DFT results

[Meep, on r2SCAN] In5Ge [Cmmm]: polarization extinction ratio (PER) of the wire grid at 248 nm = 14.5 dB, wire-grid polarizer transmittance at 248 nm = 51 %
[Meep, on r2SCAN] CaMn3Al9 [C2/m]: polarization extinction ratio (PER) of the wire grid at 248 nm = 26.7 dB, wire-grid polarizer transmittance at 248 nm = 53 %
[Meep, on r2SCAN] Ni2TaAl [Fm-3m]: polarization extinction ratio (PER) of the wire grid at 248 nm = 28.5 dB, wire-grid polarizer transmittance at 248 nm = 53 %
[Meep, on r2SCAN] Sr3Pd3In [Cmcm]: polarization extinction ratio (PER) of the wire grid at 248 nm = 10.6 dB, wire-grid polarizer transmittance at 248 nm = 35 %
[Meep, on r2SCAN] Y3ZrN4 [Cmmm]: polarization extinction ratio (PER) of the wire grid at 248 nm = 17.3 dB, wire-grid polarizer transmittance at 248 nm = 57 %
[Meep, on r2SCAN] GdScGe [I4/mmm]: polarization extinction ratio (PER) of the wire grid at 248 nm = 30.6 dB, wire-grid polarizer transmittance at 248 nm = 45 %
[Meep, on r2SCAN] CaPdBi2 [P4/nmm]: polarization extinction ratio (PER) of the wire grid at 248 nm = 21.0 dB, wire-grid polarizer transmittance at 248 nm = 43 %
[Meep, on r2SCAN] AcPd2Tl [Pmma]: polarization extinction ratio (PER) of the wire grid at 248 nm = 19.5 dB, wire-grid polarizer transmittance at 248 nm = 43 %
[Meep, on r2SCAN] ZrCr6Si6 [P6/mmm]: polarization extinction ratio (PER) of the wire grid at 248 nm = 37.8 dB, wire-grid polarizer transmittance at 248 nm = 43 %
[Meep, on PBEsol] tetragonal Nb4N3, gap: HSE06, wavelength: 248, period: 100, width: 30, height: 150: polarization extinction ratio (PER) of the wire grid at 248 nm = 27.4 dB, wire-grid polarizer transmittance at 248 nm = 45 %
[Meep, on r2SCAN+U with the gap of HSE06] CoTi2O2(PO4)2 [P21/c]: polarization extinction ratio (PER) of the wire grid at 248 nm = 9.6 dB, wire-grid polarizer transmittance at 248 nm = 71 %
[Meep, on r2SCAN+U with the gap of HSE06] orthorhombic dysprosium orthoferrite: polarization extinction ratio (PER) of the wire grid at 248 nm = 25.4 dB, wire-grid polarizer transmittance at 248 nm = 45 %
[Meep, on r2SCAN] Fe4Ge3As [Pm], gap: HSE06, wavelength: 248, period: 100, width: 30, height: 150: polarization extinction ratio (PER) of the wire grid at 248 nm = 34.5 dB, wire-grid polarizer transmittance at 248 nm = 47 %
[Meep, on r2SCAN+rVV10] AuTl2Bi [Cmcm]: polarization extinction ratio (PER) of the wire grid at 248 nm = 17.9 dB, wire-grid polarizer transmittance at 248 nm = 46 %
[Meep, on r2SCAN] YScO2 [R-3m]: polarization extinction ratio (PER) of the wire grid at 248 nm = 6.9 dB, wire-grid polarizer transmittance at 248 nm = 60 %
[Meep, on r2SCAN] Ag2HgGeO4 [Fmm2]: polarization extinction ratio (PER) of the wire grid at 248 nm = 12.3 dB, wire-grid polarizer transmittance at 248 nm = 60 %
[Meep, on r2SCAN] In3O4 [Fd-3m]: polarization extinction ratio (PER) of the wire grid at 248 nm = 11.2 dB, wire-grid polarizer transmittance at 248 nm = 60 %
[Meep, on r2SCAN] LaIn5 [P4/mmm]: polarization extinction ratio (PER) of the wire grid at 248 nm = 18.2 dB, wire-grid polarizer transmittance at 248 nm = 49 %
[Meep, on r2SCAN with the gap of HSE06] calcium carbide-III [C2/m]: polarization extinction ratio (PER) of the wire grid at 248 nm = 7.4 dB, wire-grid polarizer transmittance at 248 nm = 76 %
[Meep, on r2SCAN] La3Ir3O11 [Pn-3]: polarization extinction ratio (PER) of the wire grid at 248 nm = 13.8 dB, wire-grid polarizer transmittance at 248 nm = 61 %
[Meep, on r2SCAN with the gap of HSE06] SnVO4 [Cmmm]: polarization extinction ratio (PER) of the wire grid at 248 nm = 18.4 dB, wire-grid polarizer transmittance at 248 nm = 50 %
[Meep, on r2SCAN with the gap of HSE06] ZnNi2O4 [I41/a]: polarization extinction ratio (PER) of the wire grid at 248 nm = 30.2 dB, wire-grid polarizer transmittance at 248 nm = 45 %
[Meep, on r2SCAN] γ-TiAl [P4/mmm]: polarization extinction ratio (PER) of the wire grid at 248 nm = 37.3 dB, wire-grid polarizer transmittance at 248 nm = 43 %
[Meep, on r2SCAN] Sc2Pt [Pnma]: polarization extinction ratio (PER) of the wire grid at 248 nm = 32.6 dB, wire-grid polarizer transmittance at 248 nm = 45 %
[Meep, on r2SCAN] TiO [Fm-3m]: polarization extinction ratio (PER) of the wire grid at 248 nm = -0.1 dB, wire-grid polarizer transmittance at 248 nm = 68 %
[Meep, on r2SCAN+U with the gap of HSE06] GaVO4 [C2/m]: polarization extinction ratio (PER) of the wire grid at 248 nm = 11.4 dB, wire-grid polarizer transmittance at 248 nm = 65 %
[an index that was given by hand] Sc4SiTe3 [P2/c], gap: HSE06, wavelength: 248, period: 100, width: 30, height: 150 (remark: with an index that was given by hand): polarization extinction ratio (PER) of the wire grid at 248 nm = 19.4 dB, wire-grid polarizer transmittance at 248 nm = 43 %, optical constant n of the film at a wavelength of 248 nm = 1.45, k_film(248 nm) = 1.90
[Meep, on r2SCAN+U with the gap of HSE06] Fe4Ti2O9 [P1]: polarization extinction ratio (PER) of the wire grid at 248 nm = 24.4 dB, wire-grid polarizer transmittance at 248 nm = 50 %
[Meep, on r2SCAN] V6MnSi [Pm-3]: polarization extinction ratio (PER) of the wire grid at 248 nm = 29.2 dB, wire-grid polarizer transmittance at 248 nm = 54 %
[Meep, on r2SCAN with the gap of HSE06] Ba2GaGeN [P21/m]: polarization extinction ratio (PER) of the wire grid at 248 nm = 27.8 dB, wire-grid polarizer transmittance at 248 nm = 44 %
[Meep, on r2SCAN] DyNiZn [P-62m]: polarization extinction ratio (PER) of the wire grid at 248 nm = 19.9 dB, wire-grid polarizer transmittance at 248 nm = 44 %
[Meep, on r2SCAN] Y3Pd2Au3 [P-62m]: polarization extinction ratio (PER) of the wire grid at 248 nm = 24.6 dB, wire-grid polarizer transmittance at 248 nm = 44 %